DFT results

Q: What does non-SCC DFTB (tight binding) give for low cristobalite (SiO₂)?
A: The energy relative to the C2/c structure is -1.62 meV/atom.